First-principles data

HSE06 run on zinc-blende BN, Cr substituting for B, charge -2, spin 5/2, about Td symmetry, nucleus: B with 4 N at 1.55 to 1.57 Å, 4.41 Å from the atom with the most spin, mean of 12 alike (remark: in a test radical the isotropic part was over 25% off the all-electron value) finished: isotropic hyperfine parameter a for ¹¹B = 0.20 MHz, axial part b of the boron-11 hyperfine tensor (where A∥ = a + 2b) = 0.25 MHz